DFT results

Compound	System	Method	Remark	Result
low-density a-InGaZnO₄ (ρ = 4.75 g/cm³)	Zn atom (bonded to 4 O; 3.90 Å from the defect) at interstitial H (charge +1; as a hydroxyl; nearest metals In at 2.6 Å, In at 2.7 Å, Zn at 3.0 Å, Zn at 3.6 Å and Zn at 3.8 Å)	LAK on r2SCAN geometries	such values missed their lab check; a learned potential made the glass	quadrupole coupling C_Q of ⁶⁷Zn 24.1 MHz
Co at the Σ13 (31-40)[0001] symmetric tilt grain boundary in hcp Ru	most stable site, one solute atom per 0.83 nm²	r2SCAN	-	shortest Co-Ru distance from the solute 2.37 Å; Bader charge of the Co solute 0.18 e; Hirshfeld magnetic moment of the Co solute 1.66 μB; Voronoi volume of the Co solute 13.3 Å³
clean (110) surface of RuAl	surface Ru atom (bonded to 6 Al and 4 Ru, and to 2 C of the adsorbate; 0.2 Å above the adsorbate-free surface's top heavy atom) beside intact adsorbed thiophene, θ = 1.00 nm⁻²	PBEsol ΔSCF on r2SCAN+rVV10 geometries	its lab check passed, but had no case like this; at best metastable, as a reacted form is lower	core-level Ru 3d5/2 binding-energy shift (relative to the substrate's own line) 0.28 eV
cyclo[CH₂CH₂CH₂CHCH](a) → cyclo[CH₂CH₂CHCHCH](a) + H(a) step on an Al₃Ta(110) slab with Al termination	-	harmonic transition-state theory on RPBE//rev-vdW-DF2	-	log10 of the reaction probability per collision from the gas (300 °C) -16.5
dried amorphous SiO2, with strained, exposed Si and 1.4 free OH per nm²	surface O atom (bonded to H and Si, and to Hf of the adsorbate; 0.2 Å below the adsorbate-free surface's top heavy atom) beside intact adsorbed HfI4, coverage 0.69 per nm²	r2SCAN ΔSCF on r2SCAN+rVV10 geometries	its lab check passed, but had no case like this; one small patch, and a learned potential made the glass; the surface is metastable, as it has a lower form; at best metastable, as a reacted form is lower	core-level O 1s binding energy (from the vacuum level of the adsorbate-free surface, calibrated to one measured line) 539.34 eV; core-level O 1s binding-energy shift (relative to the substrate's own line) 1.17 eV; initial-state part of the O 1s shift (relative to the substrate's own line) 1.39 eV; final-state (screening) part of the O 1s shift (relative to the substrate's own line) -0.22 eV
3C-SiC	Si-site Ca, -1 charge state with 1 unpaired e⁻	PBEsol (partly with r2SCAN force constants) + T-matrix	not checked against measurements; the defect's scattering is probably a little low; a weak resonance can come from the cell's size; leaves out scattering by the defect's spin or reorientation; from a small supercell, whose images affect the defect strongly; sensitive to a small gap between the defect's levels	resonant phonon-scattering frequency 2.6 THz
bare copper(111)	reaction [C2H5O]* + MoO2Cl2 → Cl* + [C2H5O]MoO2Cl at a full inhibitor layer of ethanol (bound by EtOH → C2H5O* + ½ H2; 4.7 per nm²), at a gas pressure of 10 Pa, in a 1.48 nm² simulation cell	transition-state theory on optB88-vdW//r2SCAN+rVV10	not checked against measurements; a higher saddle may lie on the way; with estimated vibrations	Arrhenius activation energy of the reaction from the adsorbed state (400 °C) 0.68 eV; log10 of the rate constant of the reaction from the adsorbed state in s⁻¹ (400 °C) 8.1; log10 of the reverse rate constant in s⁻¹ (400 °C) 10.8; log10 of the reaction probability per collision (400 °C) 0.0
a Si dangling bond (backed by three C) near the interface of Al2O3 on 4H-SiC(0001)	0.8 Å into the 4H-SiC from interface 1, the Si face, (0001), of 4H-SiC against Al2O3, total charge 0, reaction: Si• + HF → Si-F + H	HISS	one path at one site in one model; not checked against measurements	energy of the initial state relative to the neutral dangling bond alone and HF in the gas -0.35 eV; energy of the final state relative to the neutral dangling bond alone and HF in the gas -0.09 eV; reaction energy from separated reactants to separated products -0.74 eV